Relaxed structures from a DFT study of the etch step (*As)2(*Br)2InBr → the surface without it + InBr3(g) (InBr3 leaving; once the site has reacted with 3 Br2) on bare In0.5Ga0.5As(110)

They can include metastable forms and reference structures, such as a clean host or a free molecule. Learned potentials proposed many of the starting structures, and made any amorphous part.

A slab (As30Br2Ga15In15), relaxed in r2SCAN+rVV10 with the first 24 atoms held:
62
Lattice="10.1604 0 0 -0.0606 14.3474 0 0 0 22.5" pbc="T T F"
As 9.29 2.441 6
As 2.495 7.223 6.001
As 5.863 12.005 6.002
As 2.868 0.101 6.187
As 6.235 4.884 6.186
As 9.6 9.665 6.185
In 0.324 0.246 6.726
In 3.692 5.027 6.726
In 7.057 9.808 6.729
Ga 7.025 2.679 6.833
Ga 0.23 7.46 6.834
Ga 3.598 12.243 6.835
As 5.894 1.146 8.337
In 0.028 3.471 8.277
As 9.26 5.927 8.338
In 3.393 8.253 8.278
As 2.467 10.711 8.339
In 6.761 13.036 8.279
Ga 3.418 1.101 8.382
Ga 6.785 5.884 8.382
Ga -0.008 10.668 8.379
As 2.648 3.445 8.492
As 6.013 8.226 8.495
As 9.381 13.01 8.493
As 5.926 4.775 10.442
As 9.292 9.555 10.437
As 2.5 14.313 10.424
As 9.451 2.231 10.48
In 6.827 2.315 10.482
Ga 3.444 4.697 10.482
In 0.05 7.098 10.486
As 2.678 7.06 10.543
Ga 6.809 9.474 10.494
As 6.059 11.848 10.55
In 3.431 11.856 10.498
Ga 0.028 14.222 10.502
Ga 0.117 3.5 12.409
As 2.561 3.499 12.466
As 5.908 8.322 12.504
As 9.304 13.137 12.525
As 6.033 1.002 12.606
As 9.427 5.793 12.625
Ga 3.438 8.249 12.605
As 2.63 10.59 12.648
Ga 6.842 13.006 12.63
In 3.385 1.006 12.703
In 6.797 5.858 12.701
In -0.004 10.641 12.7
Ga 6.917 2.642 14.13
Ga 0.328 7.363 14.146
Ga 3.733 12.152 14.154
In 3.606 5.034 14.271
In 7.065 9.837 14.281
As 9.362 2.282 14.363
In 0.239 14.113 14.712
As 2.67 7.389 14.793
As 6.062 12.171 14.817
As 6.097 4.701 15.013
As 9.531 9.423 14.983
As 2.813 14.221 15.012
Br 10.106 3.794 16.036
Br 9.177 13.16 16.692

A slab (As30Br2Ga15In15), relaxed in r2SCAN+rVV10 with the first 24 atoms held:
62
Lattice="10.1604 0 0 -0.0606 14.3474 0 0 0 22.5" pbc="T T F"
As 9.29 2.441 6
As 2.495 7.223 6.001
As 5.863 12.005 6.002
As 2.868 0.101 6.187
As 6.235 4.884 6.186
As 9.6 9.665 6.185
In 0.324 0.246 6.726
In 3.692 5.027 6.726
In 7.057 9.808 6.729
Ga 7.025 2.679 6.833
Ga 0.23 7.46 6.834
Ga 3.598 12.243 6.835
As 5.894 1.146 8.337
In 0.028 3.471 8.277
As 9.26 5.927 8.338
In 3.393 8.253 8.278
As 2.467 10.711 8.339
In 6.761 13.036 8.279
Ga 3.418 1.101 8.382
Ga 6.785 5.884 8.382
Ga -0.008 10.668 8.379
As 2.648 3.445 8.492
As 6.013 8.226 8.495
As 9.381 13.01 8.493
As 5.923 4.767 10.444
As 9.304 9.562 10.449
As 2.473 14.296 10.377
In 6.839 2.301 10.502
As 9.463 2.269 10.531
Ga 3.438 4.691 10.487
In 0.047 7.093 10.491
As 2.675 7.052 10.528
Ga 6.818 9.472 10.493
As 6.06 11.844 10.549
In 3.441 11.86 10.474
Ga -0.012 14.259 10.497
In 3.468 1.113 12.519
As 2.512 3.535 12.48
As 5.913 8.322 12.496
As 9.309 13.134 12.521
Ga 0.043 3.418 12.605
As 9.436 5.78 12.621
Ga 3.445 8.211 12.588
As 2.628 10.554 12.599
Ga 6.838 13.019 12.609
As 6.081 1.022 12.672
In 6.81 5.857 12.699
In -0.011 10.651 12.728
Ga 0.324 7.368 14.122
Ga 3.848 11.979 14.107
Ga 7.102 2.64 14.19
In 3.656 5.027 14.262
In 7.074 9.812 14.285
As 2.474 13.989 14.523
In 9.988 0.145 14.688
As 9.45 2.679 14.821
As 2.667 7.376 14.777
As 6.107 12.172 14.849
As 6.121 4.696 14.986
As 9.541 9.421 14.995
Br 3.692 0.849 16.203
Br 9.242 13.078 16.657

A slab (As30Br2Ga15In15), relaxed in r2SCAN+rVV10 with the first 24 atoms held:
62
Lattice="10.1604 0 0 -0.0606 14.3474 0 0 0 25" pbc="T T F"
As 9.29 2.441 6
As 2.495 7.223 6.001
As 5.863 12.005 6.002
As 2.868 0.101 6.187
As 6.235 4.884 6.186
As 9.6 9.665 6.185
In 0.324 0.246 6.726
In 3.692 5.027 6.726
In 7.057 9.808 6.729
Ga 7.025 2.679 6.833
Ga 0.23 7.46 6.834
Ga 3.598 12.243 6.835
As 5.894 1.146 8.337
In 0.028 3.471 8.277
As 9.26 5.927 8.338
In 3.393 8.253 8.278
As 2.467 10.711 8.339
In 6.761 13.036 8.279
Ga 3.418 1.101 8.382
Ga 6.785 5.884 8.382
Ga -0.008 10.668 8.379
As 2.648 3.445 8.492
As 6.013 8.226 8.495
As 9.381 13.01 8.493
As 5.927 4.771 10.44
As 9.294 9.556 10.436
As 2.5 14.313 10.425
As 9.452 2.228 10.479
In 6.83 2.311 10.484
Ga 3.444 4.697 10.481
In 0.05 7.098 10.486
As 2.678 7.06 10.542
Ga 6.81 9.475 10.495
As 6.056 11.848 10.549
In 3.426 11.854 10.5
Ga 0.028 14.22 10.503
Ga 0.113 3.495 12.411
As 2.558 3.499 12.467
As 5.905 8.322 12.504
As 9.304 13.131 12.523
As 6.032 0.999 12.606
As 9.425 5.79 12.623
Ga 3.436 8.251 12.606
Ga 6.841 13.003 12.627
In 3.385 1.009 12.703
In 6.794 5.857 12.698
In -0.004 10.635 12.704
As 2.631 10.591 12.652
Ga 6.911 2.639 14.135
Ga 0.325 7.361 14.142
Ga 3.733 12.156 14.157
In 3.602 5.033 14.271
In 7.058 9.835 14.282
As 9.357 2.28 14.364
In 0.235 14.111 14.709
As 2.665 7.388 14.795
As 6.062 12.172 14.815
As 6.095 4.702 15.011
As 9.524 9.418 14.983
As 2.809 14.223 15.011
Br 10.101 3.795 16.033
Br 9.176 13.161 16.689

A slab (As30Br4Ga15In15), relaxed in r2SCAN+rVV10 with the first 24 atoms held:
64
Lattice="10.1604 0 0 -0.0606 14.3474 0 0 0 25" pbc="T T F"
As 9.29 2.441 6
As 2.495 7.223 6.001
As 5.863 12.005 6.002
As 2.868 0.101 6.187
As 6.235 4.884 6.186
As 9.6 9.665 6.185
In 0.324 0.246 6.726
In 3.692 5.027 6.726
In 7.057 9.808 6.729
Ga 7.025 2.679 6.833
Ga 0.23 7.46 6.834
Ga 3.598 12.243 6.835
As 5.894 1.146 8.337
In 0.028 3.471 8.277
As 9.26 5.927 8.338
In 3.393 8.253 8.278
As 2.467 10.711 8.339
In 6.761 13.036 8.279
Ga 3.418 1.101 8.382
Ga 6.785 5.884 8.382
Ga -0.008 10.668 8.379
As 2.648 3.445 8.492
As 6.013 8.226 8.495
As 9.381 13.01 8.493
As 2.437 14.26 10.343
As 5.911 4.768 10.441
As 9.456 2.202 10.47
In 6.84 2.318 10.476
Ga 3.429 4.703 10.478
In 0.033 7.133 10.477
As 2.662 7.056 10.529
Ga 6.833 9.477 10.491
As 9.317 9.612 10.486
In 3.478 11.849 10.485
As 6.106 11.858 10.578
Ga -0.053 14.155 10.574
Ga 0.083 3.459 12.405
In 3.412 1.08 12.461
As 2.528 3.527 12.478
As 5.9 8.305 12.487
As 6.033 0.956 12.568
As 9.408 5.763 12.568
Ga 3.429 8.213 12.593
As 2.597 10.555 12.601
Ga 6.996 13.006 12.65
In 6.783 5.838 12.704
In 10.11 10.802 12.779
As 9.445 13.365 12.794
Ga 0.306 7.305 14.109
Ga 3.893 11.918 14.085
Ga 6.793 2.576 14.159
In 3.604 5.023 14.301
In 7.087 9.777 14.269
As 9.287 2.386 14.475
As 2.677 14.038 14.626
As 2.643 7.372 14.778
As 6.138 12.133 14.843
As 6.082 4.687 15.017
As 9.541 9.366 14.966
In 0.376 0.358 15.795
Br 9.723 4.224 15.93
Br 4.314 0.795 16.029
Br 9.168 12.684 16.482
Br 1.115 1.465 17.913

A slab (As30Br4Ga15In15), relaxed in r2SCAN+rVV10 with the first 24 atoms held:
64
Lattice="10.1604 0 0 -0.0606 14.3474 0 0 0 25" pbc="T T F"
As 9.29 2.441 6
As 2.495 7.223 6.001
As 5.863 12.005 6.002
As 2.868 0.101 6.187
As 6.235 4.884 6.186
As 9.6 9.665 6.185
In 0.324 0.246 6.726
In 3.692 5.027 6.726
In 7.057 9.808 6.729
Ga 7.025 2.679 6.833
Ga 0.23 7.46 6.834
Ga 3.598 12.243 6.835
As 5.894 1.146 8.337
In 0.028 3.471 8.277
As 9.26 5.927 8.338
In 3.393 8.253 8.278
As 2.467 10.711 8.339
In 6.761 13.036 8.279
Ga 3.418 1.101 8.382
Ga 6.785 5.884 8.382
Ga -0.008 10.668 8.379
As 2.648 3.445 8.492
As 6.013 8.226 8.495
As 9.381 13.01 8.493
In 6.859 2.341 10.449
As 5.903 4.769 10.434
As 2.437 14.248 10.35
As 9.463 2.214 10.48
Ga 3.421 4.708 10.477
In 0.031 7.147 10.47
As 2.656 7.061 10.531
Ga 6.832 9.461 10.493
As 9.319 9.623 10.488
In 3.479 11.837 10.495
As 6.108 11.841 10.571
Ga -0.054 14.159 10.59
In 3.441 1.105 12.431
Ga 0.07 3.53 12.392
As 2.51 3.538 12.447
As 6.057 0.937 12.501
As 5.877 8.25 12.464
As 9.374 5.82 12.563
Ga 3.41 8.158 12.634
As 2.618 10.54 12.627
Ga 7.023 12.991 12.619
In 6.736 5.778 12.732
In -0.038 10.821 12.777
As 9.459 13.385 12.83
Ga 0.311 7.313 14.134
Ga 3.965 11.86 14.095
Ga 6.633 2.51 14.197
In 7.094 9.699 14.212
As 9.211 2.535 14.474
In 3.419 4.829 14.51
As 2.878 14.092 14.682
As 2.635 7.308 14.806
As 6.218 12.074 14.816
As 5.984 4.647 15.012
As 9.535 9.387 14.964
In 0.922 1.162 15.778
Br 9.33 4.427 15.927
Br 4.727 0.63 16.006
Br 2.421 3.255 16.565
Br 0.036 0.047 17.804

A slab (As30Br6Ga15In15), relaxed in r2SCAN+rVV10 with the first 24 atoms held:
66
Lattice="10.1604 0 0 -0.0606 14.3474 0 0 0 25" pbc="T T F"
As 9.29 2.441 6
As 2.495 7.223 6.001
As 5.863 12.005 6.002
As 2.868 0.101 6.187
As 6.235 4.884 6.186
As 9.6 9.665 6.185
In 0.324 0.246 6.726
In 3.692 5.027 6.726
In 7.057 9.808 6.729
Ga 7.025 2.679 6.833
Ga 0.23 7.46 6.834
Ga 3.598 12.243 6.835
As 5.894 1.146 8.337
In 0.028 3.471 8.277
As 9.26 5.927 8.338
In 3.393 8.253 8.278
As 2.467 10.711 8.339
In 6.761 13.036 8.279
Ga 3.418 1.101 8.382
Ga 6.785 5.884 8.382
Ga -0.008 10.668 8.379
As 2.648 3.445 8.492
As 6.013 8.226 8.495
As 9.381 13.01 8.493
As 5.926 4.709 10.369
In 0.094 7.133 10.42
As 9.256 9.563 10.424
As 2.603 0.003 10.486
In 6.861 2.269 10.522
As 9.488 2.266 10.546
Ga 3.458 4.678 10.497
As 2.699 7.058 10.532
Ga 6.772 9.477 10.481
As 5.961 11.831 10.516
In 3.336 11.862 10.512
Ga 0.073 14.294 10.488
As 9.199 12.9 12.332
As 5.837 8.184 12.359
Ga 0.194 3.558 12.471
As 2.635 3.558 12.516
As 9.415 5.812 12.452
Ga 6.743 13.122 12.479
In 6.778 5.726 12.62
In 3.551 1.1 12.727
Ga 3.379 8.153 12.675
As 2.559 10.541 12.654
As 6.202 1.143 12.768
In 10.103 10.412 12.791
In 7.116 9.352 14.23
Ga 3.376 12.196 14.22
Ga 0.284 7.042 14.263
As 5.842 11.688 14.338
Br 9.358 13.888 14.506
In 3.612 4.89 14.572
Ga 6.924 2.594 14.748
As 9.52 2.8 14.688
As 2.635 7.311 14.828
As 6.18 4.885 14.972
As 9.51 9.202 15.089
As 3.413 0.03 15.151
Br 9.745 4.902 15.918
In 1.276 1.329 15.954
Br 6.523 12.362 16.47
Br 2.861 3.396 16.705
Br 6.577 1.553 16.782
Br 0.189 0.482 18.026

A slab (As30Br3Ga15In14), relaxed in r2SCAN+rVV10 with the first 24 atoms held:
62
Lattice="10.1604 0 0 -0.0606 14.3474 0 0 0 25" pbc="T T F"
As 9.29 2.441 6
As 2.495 7.223 6.001
As 5.863 12.005 6.002
As 2.868 0.101 6.187
As 6.235 4.884 6.186
As 9.6 9.665 6.185
In 0.324 0.246 6.726
In 3.692 5.027 6.726
In 7.057 9.808 6.729
Ga 7.025 2.679 6.833
Ga 0.23 7.46 6.834
Ga 3.598 12.243 6.835
As 5.894 1.146 8.337
In 0.028 3.471 8.277
As 9.26 5.927 8.338
In 3.393 8.253 8.278
As 2.467 10.711 8.339
In 6.761 13.036 8.279
Ga 3.418 1.101 8.382
Ga 6.785 5.884 8.382
Ga -0.008 10.668 8.379
As 2.648 3.445 8.492
As 6.013 8.226 8.495
As 9.381 13.01 8.493
As 5.915 4.749 10.429
As 2.452 14.291 10.364
As 9.446 2.219 10.478
In 6.823 2.286 10.506
Ga 3.43 4.679 10.503
In 0.05 7.105 10.49
As 2.679 7.059 10.544
Ga 6.852 9.483 10.466
As 9.326 9.586 10.475
As 6.069 11.84 10.539
In 3.435 11.87 10.484
Ga -0.038 14.179 10.566
As 5.89 8.271 12.427
Ga 7.06 13.148 12.417
Ga 0.028 3.402 12.502
As 2.503 3.484 12.472
In 3.365 1.007 12.586
As 9.431 5.765 12.597
Ga 3.413 8.223 12.625
As 2.626 10.598 12.641
As 6.016 1.009 12.663
In 6.8 5.799 12.688
In -0.036 10.828 12.714
As 9.46 13.387 12.792
Ga 0.363 7.272 14.143
Ga 7.074 2.625 14.152
Ga 3.607 12.215 14.158
In 3.64 4.939 14.282
In 7.225 9.481 14.254
As 6.04 11.879 14.352
As 9.465 2.196 14.544
As 2.699 7.319 14.796
As 2.284 14.145 14.763
As 6.129 4.676 14.999
As 9.65 9.395 14.99
Br 9.987 4.119 15.939
Br 3.868 1.091 16.106
Br 6.902 13.059 16.192

A slab (As30Br3Ga15In14), relaxed in r2SCAN+rVV10 with the first 24 atoms held:
62
Lattice="10.1604 0 0 -0.0606 14.3474 0 0 0 25" pbc="T T F"
As 9.29 2.441 6
As 2.495 7.223 6.001
As 5.863 12.005 6.002
As 2.868 0.101 6.187
As 6.235 4.884 6.186
As 9.6 9.665 6.185
In 0.324 0.246 6.726
In 3.692 5.027 6.726
In 7.057 9.808 6.729
Ga 7.025 2.679 6.833
Ga 0.23 7.46 6.834
Ga 3.598 12.243 6.835
As 5.894 1.146 8.337
In 0.028 3.471 8.277
As 9.26 5.927 8.338
In 3.393 8.253 8.278
As 2.467 10.711 8.339
In 6.761 13.036 8.279
Ga 3.418 1.101 8.382
Ga 6.785 5.884 8.382
Ga -0.008 10.668 8.379
As 2.648 3.445 8.492
As 6.013 8.226 8.495
As 9.381 13.01 8.493
As 5.898 4.72 10.402
As 9.261 9.537 10.407
As 2.521 14.32 10.372
As 9.429 2.234 10.507
In 6.79 2.254 10.542
Ga 3.417 4.638 10.519
As 2.654 7.004 10.506
In 0.034 7.071 10.499
Ga 6.791 9.527 10.465
In 3.495 11.89 10.462
Ga 0.061 14.251 10.489
As 6.155 11.937 10.658
As 5.842 8.229 12.338
As 2.473 3.513 12.53
As 2.566 10.46 12.461
Ga -0.012 3.42 12.562
As 9.376 5.775 12.604
Ga 3.387 8.145 12.572
In 10.109 10.615 12.644
In 3.265 1.002 12.686
In 6.745 5.778 12.654
As 9.678 13.232 12.701
Ga 6.97 13.307 12.737
As 5.964 1.166 12.784
Ga 3.137 12.207 13.998
Ga 0.259 7.318 14.137
In 7.036 9.523 14.184
In 3.598 5.037 14.325
As 1.432 13.989 14.33
As 5.692 11.854 14.383
As 9.334 2.248 14.557
Ga 6.849 2.634 14.655
As 2.598 7.404 14.773
As 6.083 4.923 15.011
As 9.477 9.428 14.971
Br 10.086 4.029 15.989
Br 5.914 1.522 16.514
Br 6.284 12.298 16.608
